When Ta on Hf's site in HfZrO4 (Pc) (an ordered alloy) is calculated with HSE06 (remark: some electrons of Ta_Hf(-3) may be the host's own), the M_tot (q = -3) is 0 Bohr magnetons.